* Pt(MeCp)Me3 adsorbed on Si(110), with one H on each top Si atom, coverage 0.80 per nm², intact: r²SCAN+rVV10 Bader charge on the adsorbate (net, positive for electron loss) -0.02 e, change in vacuum level on adsorption -0.09 eV
* gaseous MoH2Cl3, name: trichlorodihydridomolybdenum: ωB97X-D3(BJ) least positive Hirshfeld spin population of any chlorine atom 0.00, highest chlorine atomic spin population (Hirshfeld) 0.08
* aqueous [Cu(C7H6N2)(OH)(H2O)4]⁺, octahedral, doublet, ligand bound by 1 ring N, protonated at ring N; ligand, in any protonation state: benzimidazole: ωB97M-V/SMD//B3LYP-D4 with no outer waters HOMO eigenvalue -9.004 eV, lowest virtual orbital energy εL (possibly a diffuse state) -0.269 eV, implicit solvation energy -306.2 kJ/mol, magnitude of the dipole moment with the center of mass as origin 4.76 D
* amorphous HfO2 with 6.7 OH/nm², reaction O-H* + Hf(MeCp)2Me2 → O-Hf(MeCp)2Me* + CH4 (Hf(MeCp)2Me2 = dimethylbis(methylcyclopentadienyl)hafnium) at a full inhibitor layer of bis(dimethylamino)dimethylsilane (bound by SiMe2(NMe2)2 + H* → SiC4H12N* + C2H7N; 1.7 per nm²), less one molecule per cell,, 1.19 nm² cell, gas at 10 Pa: transition-state theory on HSE06-D3(BJ)//r²SCAN+rVV10 (remark: not checked against measurements; one patch of a glass that a learned potential made; with estimated vibrations) lg(r_net / s⁻¹) per site, competing pathways excluded, T = 150 °C -1.5, lg(r_net / s⁻¹) per site, competing pathways excluded, T = 250 °C 0.8, lg(r_net / s⁻¹) per site, competing pathways excluded, T = 350 °C 0.5
* a-InGaZnO (In:Ga:Zn = 2:1:1), O atom (bonded to 2 In and 2 Zn; 3.81 Å from the defect) at interstitial H (charge +1; as a hydroxyl; nearest metals Ga at 2.4 Å, In at 2.7 Å, In at 2.8 Å, Ga at 2.9 Å and Zn at 3.0 Å): r2SCAN (remark: not checked against measurements; a learned potential made the glass; without the cell's charged background, about 0.2 eV higher per unit of positive charge; with the core hole its sign may differ) initial-state O 1s core-level binding energy shift relative to the O average in the defect-free film 0.44 eV, O 1s binding energy shift without final-state effects, relative to the same atom in the absence of the defect 0.26 eV
* clean anatase TiO2(101) surface, ordered monolayer of the thiol C12H23F3S (R-SH → RS* + H*, R = 12,12,12-trifluorododecyl, H* on a surface anion): r²SCAN+rVV10 on rev-vdW-DF2 geometries (remark: this kind of calculation missed its lab check; at one density or more, protons moved, so the layer isn't quite the equation's product) packing density with the lowest energy per molecule among 2.58, 3.45 and 3.88 2.58 molecules/nm²
* a Ga vacancy near the interface of Al2O3 on GaN(0001), 6.1 Å into the GaN from interface 1, the Ga face, (0001), of GaN against Al2O3, at a site bonded to 4 N: TASK (remark: one site in one model; the same calculation in HSE06 missed its lab check) defect effective U parameter centered on charge state -1 0.39 eV
* InSb-I, Sb-site C (C_Sb), with the pure elements as reservoirs: r²SCAN+rVV10 with HSE06 band edges (remark: an unsure finite-size correction; not checked against measurements) formation energy ΔEf with the Fermi level at the center of the bandgap 3.38 eV, stable charge state q at midgap EF -1 e
* a-SiCN:H with 21 at.% H (modeled as Si46N32C26H28), reaction Si-N + HF → Si-F + H-N of one molecule with one Si-N bond, at one 1.77 Å bond picked for a low transition state, with the attacked Si bonded to 1 H and 3 N, and the leaving N to 3 Si at angles of 113° and 116° to the bond: r²SCAN+rVV10 (remark: the glass is a bond-switching model; this glass's gap and easiest reactions may be those of defects) calculated zone-centre energy gap of the cell prior to the molecule's arrival 3.15 eV, calculated supercell band gap at Γ with the unreacted molecule nearby 3.17 eV, calculated supercell bandgap at the Γ point in the transition state 3.17 eV, calculated Γ-point electronic gap of the cell in the reaction's final state 3.25 eV
* gas-phase reaction Si(CH3)3(NHSi(CH3)3) + cyclo[OSiH2OSiH2OSiH2OSiH2] → Si(CH3)3(NHSiH2OSiH2OSiH2OSiH2OSi(CH3)3), second reactant: a molecular model of a siloxane ring of four Si; surface modeled: silica: ωB97M-V//ωB97X-D3(BJ) (remark: not checked against measurements) enthalpy barrier at 298 K with respect to the free reactants on the singlet potential energy surface 110.3 kJ/mol
* Ruddlesden-Popper Sr2HfO4, stress-free, space group P42/ncm, the ideal Ruddlesden-Popper cell's axes a ≤ b: PBEsol (remark: the same calculation in PBEsol on the r2SCAN+rVV10 structure missed its lab check) aa component of the electronic dielectric tensor 4.09, ε^∞_bb 4.09, c-axis electronic dielectric constant 4.07
* gas-phase dissociative electron attachment e⁻ + Mo(OMe)3 → Mo(OMe)2 + OCH3⁻: r²SCAN-D4//ωB97X-D3(BJ) (remark: not checked against measurements; a ground state's spin is unsure) reaction threshold energy from thermochemistry at 0 K 2.82 eV
* a-InGaZnO4 at a low density of 5.24 g/cm³, Ga atom (neighbours O at 1.83, 1.84 and 1.86 Å; nearest metal Ga at 3.06 Å; 1.82 Å from the defect) with the most spin in its sphere at an O vacancy (charge +1; the missing O was bonded to 2 In and 1 Ga; nearest metals Ga at 1.8 Å, In at 2.3 Å, In at 2.4 Å, Ga at 3.2 Å and In at 3.4 Å): r2SCAN (remark: a learned potential made the glass; this form is never the stable one in HSE06) s-projected atomic spin population (PAW sphere) 0.109 electrons, p contribution to the atom's net spin in its projector augmented-wave (PAW) sphere 0.103 electrons, d contribution to the atomic spin moment inside the PAW sphere 0.008 electrons
* IrH(PF3)2(a) → IrH(PF3)(a) + PF3(a), IrAl(110), Al/Ir termination: RPBE//rev-vdW-DF2 (remark: this method puts whole depositions too far uphill) energy change of the surface reaction, each species adsorbed on its own -0.24 eV
* a 6-atom In cluster on α-cristobalite SiO2(101) with 4.9 F per nm², lowest form found, unreacted with the surface: PBEsol (remark: the same calculation in r2SCAN+rVV10 missed its lab check; the program warned about an electronic state) Eb/n relative to isolated adatoms (positive = attractive) 1.57 eV, reaction energy for cluster(N) → cluster(N−1) + isolated adatom, all adsorbed 2.49 eV, mean adsorption energy per atom relative to free atoms (positive = exothermic) 1.74 eV, E_4 + E_2 − EN (adsorbed clusters, N the total number of atoms) 3.08 eV
* pair of neutral Mn and Tl atoms in vacuum, lowest electronic state found, head-on collision, by centre-of-mass energy: scalar-relativistic r²SCAN (remark: not checked against measurements; lacks spin-orbit coupling, which matters here) minimum interatomic separation R_min in a collision at 1 eV 2.123 Å, minimum interatomic separation R_min in a collision at 3 eV 1.942 Å, minimum interatomic separation R_min in a collision at 10 eV 1.698 Å, minimum interatomic separation R_min in a collision at 30 eV 1.447 Å, minimum interatomic separation R_min in a collision at 100 eV 1.145 Å
* gas-phase reaction Ru(MeCp)2 → Ru(MeCp) + MeCp: a collision-limit estimate on ωB97M-V//PBE0-D3(BJ) (remark: not checked against measurements; unsure, as CCSD(T) disagrees) log10 of the upper limit to the high-pressure-limit rate constant (s⁻¹) at 200 °C -41.0, log10 of the upper limit to the high-pressure-limit rate constant (s⁻¹) at 300 °C -30.1, log10 of the upper limit to the high-pressure-limit rate constant (s⁻¹) at 400 °C -22.3
* intermetallic Lu5In3 in P63/mcm, r2SCAN structure: HSE06 (remark: a lower, magnetic state may exist) ρλ along the a axis at constant λ 28.1 ×10⁻¹⁶ Ω m², product of bulk resistivity and electron mean free path for current along c, with constant mean free path 22.3 ×10⁻¹⁶ Ω m², resistivity times electron mean free path (same λ for all states, from the directional mean of the conductivity) 25.8 ×10⁻¹⁶ Ω m²
* clean (111) surface of copper, one impact of a neutral 5 eV F atom, incident along the normal, aimed at a point 0.1 Å from the highest Cu atom, on a line that passes 0.10 Å from Cu at the top and 1.36 Å from Cu 2.1 Å below the top, slab at 0 K, at the moment of the greatest force on the projectile: PBEsol on r²SCAN geometries (remark: not checked against measurements; one trajectory, not a mean) E_pot relative to the resting slab plus the isolated projectile 2.92 eV
* gas-phase dissociative ionization e⁻ + SiHMe2Cl → SiHMeCl + CH3⁺ + 2 e⁻: r²SCAN-D4//ωB97X-D3(BJ) (remark: not checked against measurements) reaction threshold energy from thermochemistry at 0 K 13.76 eV
* a-InGaZnO (In:Ga:Zn = 1:1:2), metal atom (of those within 4 Å) whose 1s level changes most at interstitial H (charge +1): HSE06 on r²SCAN geometries (remark: such values missed their lab check; a learned potential made the glass; some sites include a lasting rearrangement of the glass) absolute ⁶⁷Zn C_Q (mean of 12 sites where that metal is Zn) 22.7 MHz, min abs(C_Q) of ⁶⁷Zn over 12 sites where the atom is Zn 12.9 MHz, maximum absolute nuclear quadrupole coupling constant C_Q of zinc-67 among 12 sites where that atom is zinc 50.6 MHz, standard deviation (1σ) of the magnitude of the ⁶⁷Zn quadrupolar coupling constant C_Q over 12 Zn sites 10.4 MHz
* clean RuAl(110), C atom (in C2H6Si; bonded to 3 H and Si; one of 2 alike) of reacted SiMe2Cl2 (split into C2H6Si (on Ru) and 2 × Cl (on Al and Ru)), coverage 1.00 per nm²: r²SCAN ΔSCF on r²SCAN+rVV10 geometries (remark: not checked against measurements; other products may be lower) core-level C 1s binding-energy shift (relative to C bonded to 3 H and Si in gaseous SiMe2Cl2, after adding the adsorbate-free surface's work function) -2.34 eV, initial-state part of the C 1s shift (relative to C bonded to 3 H and Si in gaseous SiMe2Cl2, after adding the adsorbate-free surface's work function) -0.08 eV, final-state (screening) part of the C 1s shift (relative to C bonded to 3 H and Si in gaseous SiMe2Cl2, after adding the adsorbate-free surface's work function) -2.26 eV
* dissociation of adsorbed BCl into adsorbed B and Cl on Mo(321): harmonic transition-state theory on r²SCAN+rVV10//rev-vdW-DF2 (remark: the same calculation in rev-vdW-DF2 missed its lab check on barriers) log10 of the forward rate constant in s⁻¹ at 200 °C 12.4, log10 of the forward rate constant in s⁻¹ at 300 °C 12.4, log10 of the forward rate constant in s⁻¹ at 400 °C 12.4, common logarithm of the rate constant of the back reaction in s⁻¹ per site, at 300 °C and unit coverages 4.9
* CH3N* → CH3* + N* on the Si-terminated (10-11) surface of hexagonal MoSi2: harmonic transition-state theory on r²SCAN+rVV10//rev-vdW-DF2 (remark: the same calculation in rev-vdW-DF2 missed its lab check on barriers) log10 of the forward rate constant in s⁻¹ at 200 °C -10.2, log10 of the forward rate constant in s⁻¹ at 300 °C -6.0, log10 of the forward rate constant in s⁻¹ at 400 °C -3.0, common logarithm of the rate constant of the back reaction in s⁻¹ per site, at 300 °C and unit coverages -6.4